DFT results

Formula & Symmetry & Case & Functional & Remark & Result \\
\hline
VO$_3$ & P6$_3$22, hexagonal & - & LDA+U & doubtful: the run may have ended in a false, metastable or unconverged electronic or spin state & near-Fermi-level density of states (DOS, window half-width ≈ 0.2 eV) 0.865 states/eV per atom; maximum local spin moment 0.000 Bohr magnetons \\
Ga3BN2P2 & P-4m2 & on the lattice of Al3BN2P2 & HSE06 & - & calculated smallest valence-to-conduction band gap at the same k-point 1.252 eV \\